| Formula | Symmetry | Method | Result |
|---|---|---|---|
| Hg2Ga2SSe3 | P3m1 | PBE+D3(BJ) | DOS within ~0.2 eV of E$_{F}$ 0.426 states/eV per atom |
| PtCoNi2B2 | Fmm2 | DFT (PBEsol) | average volume per atom 9.4 Å³ per atom |